DFT results

Formula & Symmetry & Case & measured & Theory & Remark & Result \\
\hline
MoO3-II & - & - & MoO3 (molybdite, Pnma): formation enthalpy = -745.2 kJ/mol (298 K) & GGA-PBEsol & doubtful: it includes the strain energy of another functional's geometry & formation energy -1.94 eV atom⁻¹ \\
Zn2MgO3 & #8 & under biaxial strain of -1% in the (001) plane & - & rigid-ion Morse (force field) & - & mean atomic volume 11.7 Å3/atom \\
L12 GaNi3 & - & - & - & DFT-LDA & - & mean atomic volume 10.7 Å3/atom \\
Pb2LaTaO6 & C2/m & - & - & MACE-MPA-0+D3(BJ) (machine-learned potential) & - & G_H 37.37 GPa; Young's modulus (Voigt–Reuss–Hill average) 101.8 GPa; VRH Poisson's ratio 0.362; polycrystalline longitudinal sound velocity 4.405 km/s; v_t (polycrystal) 2.049 km/s; θ_D from the mean sound velocity 275.6 K \\
ordered YGaAl0.5In0.5N3 & #1 & - & - & HSE06@PBE & - & calculated direct gap E_g,dir 3.279 eV \\
Hf3Ag3Sn2 & P4mm & - & - & DFT-LDA & - & formation energy -0.22 eV atom⁻¹ \\
AgNbZrLi & #25 & under biaxial strain of -1% in the (100) plane & - & WC & - & D(E) averaged from about 0.2 eV below to about 0.2 eV above E_F 0.928 states/eV per atom \\
MgGeO3 & #155 & under biaxial strain of -1.6% in the (11-20) plane & - & r²SCAN & doubtful & harmonic mean of the directional hole effective masses 2.407 mₑ \\